Calculated properties

bare molybdenum (110) substrate, band of the symmetric C-H stretch of CH3 bonded to three Mo (one mode per cell) at the reacting site after the step OMe* → O* + CH3* (earlier: OMe is adsorbed alone), 1.1 nm² cell by PBEsol (remark: not checked against measurements; the product may have lower forms) => infrared intensity I_⊥ (per cell, field perpendicular to the surface plane) 0.4 km/mol